compound	symmetry	theory	result
monoclinic RbH2PO4	P21/c	r2SCAN	elastic constant (C46) -1.8 GPa
La4AuPS2	P2/m	r2SCAN+rVV10	elastic constant (C46) 15.3 GPa
SrAu10Al2	Fmmm	r2SCAN	elastic constant (C11) 169 GPa; elastic constant (C12) 76.9 GPa; elastic constant (C13) 74.9 GPa; elastic constant (C22) 171 GPa; elastic constant (C23) 96.6 GPa; elastic constant (C33) 114 GPa
CaAgGa3	I4mm	r2SCAN	elastic constant (C11) 99.9 GPa; elastic constant (C12) 26.5 GPa; elastic constant (C13) 61.7 GPa; elastic constant (C33) 105 GPa; elastic constant (C44) 26.4 GPa; elastic constant (C66) 32.6 GPa
Ba2Pt2Ga3Sn	Cm	r2SCAN	elastic constant (C44) 44.9 GPa; elastic constant (C55) 21.7 GPa; elastic constant (C66) 13.3 GPa; elastic constant (C15) 2.7 GPa; elastic constant (C25) 0.5 GPa; elastic constant (C35) 0.8 GPa
GdAgS2	P41212	r2SCAN	elastic constant (C11) 108 GPa; elastic constant (C12) 73.9 GPa; elastic constant (C13) 29.9 GPa; elastic constant (C33) 52.0 GPa; elastic constant (C44) 17.9 GPa; elastic constant (C66) 47.9 GPa
Zr4Ru3Rh	Pmmm	r2SCAN	elastic constant (C44) 74.2 GPa; elastic constant (C55) 61.4 GPa; elastic constant (C66) 61.4 GPa
La2Mg2In	C2/m	r2SCAN	elastic constant (C44) 34.8 GPa; elastic constant (C55) 20.0 GPa; elastic constant (C66) 21.5 GPa; elastic constant (C15) 13.9 GPa; elastic constant (C25) 5.5 GPa; elastic constant (C35) 6.1 GPa
ScRh2Sn2	Pmmn	r2SCAN	elastic constant (C44) 50.6 GPa; elastic constant (C55) 64.0 GPa; elastic constant (C66) 65.0 GPa
ErPtF7	P21/c	r2SCAN	elastic constant (C11) 108 GPa; elastic constant (C12) 31.5 GPa; elastic constant (C13) 53.9 GPa; elastic constant (C22) 77.7 GPa; elastic constant (C23) 52.4 GPa; elastic constant (C33) 116 GPa
Ca2Cu2Ag	P4/mbm	r2SCAN	elastic constant (C11) 60.8 GPa; elastic constant (C12) 43.3 GPa; elastic constant (C13) 42.4 GPa; elastic constant (C33) 64.4 GPa; elastic constant (C44) 28.2 GPa; elastic constant (C66) 22.5 GPa
Ba2Au4Zn3Al	P-4m2	r2SCAN	elastic constant (C11) 102 GPa; elastic constant (C12) 33.0 GPa; elastic constant (C13) 60.4 GPa; elastic constant (C33) 85.7 GPa; elastic constant (C44) 24.1 GPa; elastic constant (C66) 3.2 GPa
Mg3FeO6	R-3	r2SCAN+U	elastic constant (C11) 236 GPa; elastic constant (C12) 100 GPa; elastic constant (C13) 98.6 GPa; elastic constant (C33) 201 GPa; elastic constant (C44) 33.1 GPa; elastic constant (C14) 0.4 GPa
NaPrO2	I41/amd	r2SCAN	elastic constant (C11) 187 GPa; elastic constant (C12) 101 GPa; elastic constant (C13) 66.1 GPa; elastic constant (C33) 79.9 GPa; elastic constant (C44) 46.2 GPa; elastic constant (C66) 61.2 GPa
Ca3AgAl3Sn2	P-62m	r2SCAN	elastic constant (C11) 101 GPa; elastic constant (C12) 35.6 GPa; elastic constant (C13) 27.6 GPa; elastic constant (C33) 120 GPa; elastic constant (C44) 51.0 GPa
Ca2Rh2In3	C2/m	r2SCAN	elastic constant (C44) 67.7 GPa; elastic constant (C55) 34.0 GPa; elastic constant (C66) 24.4 GPa; elastic constant (C15) 1.5 GPa; elastic constant (C25) 8.2 GPa; elastic constant (C35) 18.7 GPa